DFT results

DFT-PBE predicts that Ru5GeSi2 (P2/m) (under biaxial strain of -1% in the (100) plane) (remark: doubtful: the average over energy may be far from the value at the Fermi level itself, and can even change the other way) has a N(E) within ~0.4 eV of E_F of 0.762 states/eV per atom.
DFT-PBEsol gives IrCo2Cu2Al10 (P4mm) ((001)-plane biaxial strain: +3%, cell clamped out of plane) a N(E) within ~0.4 eV of E_F of 0.460 states/eV per atom and a ΔE vs. the undeformed cell of 19.94 meV atom⁻¹.
DFT (r2SCAN) gives Ga6N3P2As (P3m1) (under biaxial strain of +1.2% in the (0001) plane) a N(E) within ~0.4 eV of E_F of 0.053 states/eV per atom, a ΔE vs. the undeformed cell of 3.182 meV atom⁻¹ and an avg. in-plane stress (+ = tension) of 2.615 GPa.
DFT (LDA) predicts that W3VS7Se (P3m1) has a N(E) within ~0.4 eV of E_F of 0.208 states/eV per atom, a spin polarization near E_F of -8.83 % and a largest local magnetic moment (spin contribution) of 0.360 μB.
DFT-PBEsol gives Ti2NiAl3 (Pmm2) a N(E) within ~0.4 eV of E_F of 0.761 states/eV per atom.
DFT-PBE gives Ru5Co (P-3m1) ((0001)-plane biaxial strain: +3%, cell clamped out of plane) a N(E) within ~0.4 eV of E_F of 1.053 states/eV per atom, a spin polarization near E_F of -8.17 %, a largest local magnetic moment (spin contribution) of 1.366 μB, a ΔE vs. the undeformed cell of 46.54 meV atom⁻¹ and an avg. in-plane stress (+ = tension) of 17.37 GPa.
WC gives Co7AuIn4 (P2/m) a N(E) within ~0.4 eV of E_F of 1.196 states/eV per atom, a spin polarization near E_F of -57.84 % and a largest local magnetic moment (spin contribution) of 1.936 μB.
DFT (LDA) gives CoNb3S6 (P6322) (-1.5% biaxial strain in the (0001) plane) a N(E) within ~0.4 eV of E_F of 0.491 states/eV per atom.
LAK predicts that Sn3Ge2C9 (R3m) has a N(E) within ~0.4 eV of E_F of 0.109 states/eV per atom.
DFT-PBE predicts that Pt6STe5 (Cm) has a N(E) within ~0.4 eV of E_F of 0.468 states/eV per atom.
DFT-PBE gives Ta3Nb3CN5 (Cm) a N(E) within ~0.4 eV of E_F of 0.271 states/eV per atom.
DFT-PBE predicts that orthorhombic perovskite SrNbO3 (+1.2% [010]/[100] shear strain) has a N(E) within ~0.4 eV of E_F of 0.271 states/eV per atom, a ΔE vs. the undeformed cell of 0.398 meV atom⁻¹ and a τ of 0.797 GPa.
DFT-PBE gives HfZr2Ta3N6 (Pmm2) (under biaxial strain of +0.5% in the (010) plane) a N(E) within ~0.4 eV of E_F of 0.368 states/eV per atom, a ΔE vs. the undeformed cell of 1.147 meV atom⁻¹ and an avg. in-plane stress (+ = tension) of 3.135 GPa.
revPBE predicts that HfTiTa2Si8 (Pm) has a N(E) within ~0.4 eV of E_F of 0.407 states/eV per atom.
DFT (r2SCAN) predicts that MnGa4 (Im-3m) (remark: doubtful) has a N(E) within ~0.4 eV of E_F of 0.238 states/eV per atom.
DFT-PBEsol gives Ni3B (trinickel boride) (Pnma) a N(E) within ~0.4 eV of E_F of 0.886 states/eV per atom.